First-principles data

tetragonal MgZrO3 [P4mm] | r²SCAN (remark: doubtful) | directionally averaged hole effective mass (harmonic mean) 1.579 m0
SiH4 [I-43m], at 1 GPa | mBEEF | directionally averaged hole effective mass (harmonic mean) 1.202 m0
orthorhombic MnGeO2 [Cmc21], +2% isotropic strain within the (010) plane | r2SCAN+rVV10 (remark: doubtful) | directionally averaged hole effective mass (harmonic mean) 1.638 m0
monoclinic LaGaTeSe [Pm] | GGA-PBEsol | directionally averaged hole effective mass (harmonic mean) 0.394 m0
Mg2PbZnTe4 [Pm], on the lattice of Mg2HgZnTe4 | AK13 | directionally averaged hole effective mass (harmonic mean) 0.561 m0
yellow HgI2 [Cmc21] | LDA (remark: doubtful) | directionally averaged hole effective mass (harmonic mean) 0.854 m0 [expt.: HgI2 (phase not stated): hole mass 1.025 m_e (in the basal plane, polaron mass, at 5 K or lower, cyclotron resonance)]
orthorhombic MgSc2O4 [Cmce], at the lattice parameters of MgLu2O4 | r²SCAN (remark: doubtful) | directionally averaged hole effective mass (harmonic mean) 1.183 m0
hexagonal MoSeTe [P63mc] | r2SCAN+D3(BJ) | directionally averaged hole effective mass (harmonic mean) 1.061 m0
orthorhombic Zn2OCl2 [Fddd] | r²SCAN (remark: doubtful) | directionally averaged hole effective mass (harmonic mean) 1.295 m0
monoclinic LuHOSe [P21/m] | EV93 (remark: doubtful) | directionally averaged hole effective mass (harmonic mean) 0.822 m0
tetragonal ordered Zr0.5Ti0.5PdSi [P-4m2] | vdW-DF-cx | directionally averaged hole effective mass (harmonic mean) 0.759 m0
SbGaO3 [P4mm] | MS2 | directionally averaged hole effective mass (harmonic mean) 0.536 m0